Computed values

With r²SCAN-D4//ωB97X-D3(BJ), we obtain for the gas-phase ion-pair formation e⁻ + GeF4(NCMe) → GeF4⁻ + MeCN⁺ + e⁻ (NCMe: acetonitrile) (remark: not checked against measurements) a thermochemical threshold energy at 0 K of 10.47 eV.
With ωB97M-V//ωB97X-D3(BJ), we obtain for gaseous Si(NHMe) (name: (methylamido)silicon) (remark: not checked against measurements; a ground state's spin is unsure; the ion is at best metastable) an adiabatic electron affinity of -0.04 eV and an anion vertical detachment energy of 0.21 eV.
Calculations on perovskite-structured AgTaO₃ (R-3c, stress-free, axes apc ≤ bpc ≤ cpc) with DFT (LDA) (remark: not checked against measurements) yield a mean bond angle at the anions that join octahedra of 156.4 degrees and a largest deviation of a cell angle from 90° of 1.3 degrees.
Calculations on the aqueous conversion of [Pb(C2H2N3)(H2O)3]⁺ (distorted seesaw, singlet, ligand bound by 1 ring N) to [Pb(C2H3N3)(OH)(H2O)]⁺ (trigonal pyramidal, singlet, ligand bound by 1 ring N, protonated at ring N) (balanced by liquid water; ligand, in any protonation state: 1,2,4-triazole) with r²SCAN-D4/SMD//B3LYP-D4 with no outer waters (remark: not checked against measurements) yield a standard Gibbs energy change at 25 °C of 7.4 kJ/mol.
Calculations on vacancy-compensated Sr-doped Pca2₁ ZrO₂, Sr on 3.12% of cation sites and vacancies on 1.56% of O sites ((001) film, +3% biaxial strain, Zr₃₁SrO₆₃ SQS cell, single domain, axis 1 = long axis, axis 3 ∥ P (fluorite reference)) with DFT-PBEsol (remark: not checked against measurements) yield a piezoelectric constant d33,f of a clamped film (along its normal) of -9.33 pm/V.
With DFT-HSE06, we obtain for an O vacancy in the near-interface region of SiO₂ on polar-face 4H-SiC (depth 5.0 Å in a-SiO₂ from interface 1, on Si-face 4H-SiC (0001), site with 2 Si bonds) (remark: one site in one model; this method missed its lab check) an effective correlation energy U (charge +1) of -1.20 eV.
With HSE06-D3(BJ) on r²SCAN+rVV10 geometries, we obtain for a 3-layer stack of MoSi2N4 in AbBcBbA CaAbAaC AcCbCcA stacking (stacking sequence read from the bottom up, capital letters denote anions) (remark: not checked against measurements) an electrostatic potential step (vacuum above minus below) of -125.8 mV and an out-of-plane 2D polarization (positive upward) of -1.114 pC/m.
Calculations on β-Ga₂O₃ (C2/m) with 8.33% Nb occupancy of the Ga sublattice (N_Nb = 3.2×10²¹ cm⁻³) (neutral impurity under periodic boundary conditions, site surrounded by 6 O, site-symmetry group m (Cs), cell held at the undoped r2SCAN lattice, without spin-orbit coupling) with HSE06 on r²SCAN geometries (remark: not checked against measurements) yield a shift of the valence band edge on doping (aligned at the host's cores) of -0.064 eV, a spectral weight kept by the valence band edge of 96 %, a share of the valence band edge on Nb of 0.2 %, a spin splitting of the valence band edge (minority minus majority) of 0.023 eV, a shift of the conduction band edge on doping (aligned at the host's cores) of 0.255 eV and a spectral weight kept by the conduction band edge of 86 %.